At the r2SCAN level, Cs₃In(SO₄)₃ in R3c shows a number of 5p electrons per cesium atom in filled states of 6.0, an occupied Cs 5p band center relative to the valence band maximum of -5.77 eV, a number of 5s electrons per indium atom in filled states of 0.5, an occupied In 5s band center relative to the valence band maximum of -7.19 eV, a number of 5p electrons per indium atom in filled states of 0.8 and an occupied In 5p band center relative to the valence band maximum of -5.91 eV. At the r2SCAN level, LaNi₅Ge₂ in Immm shows a number of 5d electrons per lanthanum atom in filled states of 2.4, a centroid of the occupied La 5d PDOS (EF = 0) of -2.76 eV, a number of 4f electrons per lanthanum atom in filled states of 0.2, a centroid of the occupied La 4f PDOS (EF = 0) of -1.93 eV, a number of 3d electrons per nickel atom in filled states of 8.9 and a centroid of the occupied Ni 3d PDOS (EF = 0) of -1.98 eV. According to r2SCAN+U, layered Li₂MnO₃ has a number of 3d electrons per manganese atom in filled states of 4.8, an occupied Mn 3d band center relative to the valence band maximum of -3.52 eV, a number of 2p electrons per oxygen atom in filled states of 5.1 and an occupied O 2p band center relative to the valence band maximum of -2.31 eV. According to r2SCAN, Ba₂Ir₃CuSn₄ in P-4m2 has a number of 5p electrons per barium atom in filled states of 6.0, a centroid of the occupied Ba 5p PDOS (EF = 0) of -13.25 eV, a number of 5d electrons per iridium atom in filled states of 8.3, a centroid of the occupied Ir 5d PDOS (EF = 0) of -2.25 eV, a number of 3d electrons per copper atom in filled states of 9.8 and a centroid of the occupied Cu 3d PDOS (EF = 0) of -3.10 eV.